Formula  Symmetry  Functional  Spectral width of the transmission window above the plasmon [eV]
orthorhombic Sc3SeS2  Immm  r²SCAN  0.00